CaK2Se2 in P-3m1, -0.8% biaxial strain in the (10-10) plane by GLLB-SC (remark: doubtful) → hole effective mass mh* harmonically averaged over directions 3.248 m₀
Cd4ZnSTe4 in R3m, #160 by DFT (PBEsol) → hole effective mass mh* harmonically averaged over directions 0.141 m₀, G_Hill 15.91 GPa, Hill Young's modulus EH 42.71 GPa, c11 69.67 GPa, c12 33.34 GPa
Na3LaCl6 in R3, #146 by HLE17 (remark: doubtful) → hole effective mass mh* harmonically averaged over directions 7.314 m₀
Mg8SeTe7 in Pmm2, #25 by DFT-LDA → hole effective mass mh* harmonically averaged over directions 0.414 m₀
Cd3MgS2Te2 in Pmm2, #25, -0.8% biaxial strain parallel to (100) by DFT (PBEsol) → hole effective mass mh* harmonically averaged over directions 0.249 m₀, strain energy per atom 0.985 meV per atom, mean biaxial stress (tension positive) -0.579 GPa
Ag2GeS3 in Cc by DFT (r2SCAN) → hole effective mass mh* harmonically averaged over directions 0.504 m₀
C3H12AlN in R3m, #160, keeping the C3H12GaN lattice by r2SCAN+D3(BJ) (remark: doubtful) → hole effective mass mh* harmonically averaged over directions 3.310 m₀
InSbS3Se in P1, #1 by rSCAN → hole effective mass mh* harmonically averaged over directions 1.145 m₀
C16H4Br4N4 in P-1, #2 by MVS (remark: doubtful) → hole effective mass mh* harmonically averaged over directions 1.151 m₀
MgGaSiN3 in Cc, #9, -1% biaxial strain parallel to (001) by DFT (r2SCAN) (remark: doubtful) → hole effective mass mh* harmonically averaged over directions 1.289 m₀
PbSnO3 in P4mm by rSCAN (remark: doubtful) → hole effective mass mh* harmonically averaged over directions 0.952 m₀
YOI in R-3m by rev-vdW-DF2 → hole effective mass mh* harmonically averaged over directions 0.694 m₀
SrMg3PbN4 in Cm, #8, +1.5% axial strain in the [001] direction by DFT (PBEsol) (remark: doubtful) → hole effective mass mh* harmonically averaged over directions 0.430 m₀
H6SeSBr2 in R3m, #160, -1% biaxial strain parallel to (0001) by DFT-LDA → hole effective mass mh* harmonically averaged over directions 0.765 m₀
cubic calcium metasilicate perovskite, -2.25% biaxial strain parallel to (001) by DFT-LDA (remark: doubtful) → hole effective mass mh* harmonically averaged over directions 0.852 m₀
CdBe7S5Se3 in P3m1, #156 by DFT (r2SCAN) → hole effective mass mh* harmonically averaged over directions 0.703 m₀, median energy of optical excitations 7.376 eV
Al6Se5S in P3m1 by r2SCAN+D3(BJ) → hole effective mass mh* harmonically averaged over directions 0.529 m₀, G_Hill 19.16 GPa, Hill Young's modulus EH 47.81 GPa, c11 104.8 GPa, c12 27.96 GPa
carbon diselenide (CSe2) in Pnma, #62 by vdW-DF-cx → hole effective mass mh* harmonically averaged over directions 1.320 m₀
PbSrInSbO6 in F-43m by MS2 (remark: doubtful) → hole effective mass mh* harmonically averaged over directions 1.259 m₀
C4H5BrN2O in P-1, #2, -1% biaxial strain parallel to (001) by r2SCAN+D3(BJ) → hole effective mass mh* harmonically averaged over directions 3.183 m₀, strain energy per atom 0.120 meV per atom, mean biaxial stress (tension positive) -0.189 GPa
KAgHgS2 in C2/m, #12, -3% biaxial strain parallel to (010) by DFT (PBEsol) (remark: doubtful) → hole effective mass mh* harmonically averaged over directions 0.191 m₀
4H-GeC in P63mc, -1.5% uniaxial strain along [0001] by DFT-LDA → hole effective mass mh* harmonically averaged over directions 0.424 m₀
Ga3AlP4 in Cm, #8 by DFT (PBEsol) → hole effective mass mh* harmonically averaged over directions 0.295 m₀
GeI3 in R-3 by mTASK → hole effective mass mh* harmonically averaged over directions 1.833 m₀
Ca2Al2Te5 in P-3m1, #164 by MN15-L → hole effective mass mh* harmonically averaged over directions 0.515 m₀
Sn4GeS4Se6 in P3m1, #156 by DFT (r2SCAN) (remark: doubtful: the gap is so narrow that the bands may be inverted) → hole effective mass mh* harmonically averaged over directions 0.549 m₀
Bi3InS6 in R-3m, R-3m order with 17% unlike pairs by rev-vdW-DF2 → hole effective mass mh* harmonically averaged over directions 0.426 m₀, ΔE vs. R3m order 0.649 meV per atom
SrW2Se6 in C2/m, #12 by DFT (r2SCAN) (remark: doubtful) → hole effective mass mh* harmonically averaged over directions 0.630 m₀
LiH3O2 in C2/m, #12, +1.5% biaxial strain parallel to (001) by rev-vdW-DF2 (remark: doubtful) → hole effective mass mh* harmonically averaged over directions 3.490 m₀
Pb2Hg2ZnTe5 in I-4m2, #119, keeping the Cd2Hg2ZnTe5 lattice by DFT (r2SCAN) (remark: doubtful) → hole effective mass mh* harmonically averaged over directions 1.335 m₀
Cu2CrS4 in I-42m, #121 by r2SCAN+rVV10 → hole effective mass mh* harmonically averaged over directions 0.738 m₀
KFeF6 in R-3, #148, keeping the KOsF6 lattice by DFT (r2SCAN) → hole effective mass mh* harmonically averaged over directions 3.753 m₀, largest atomic spin magnetic moment 2.509 μB, median energy of optical excitations 4.830 eV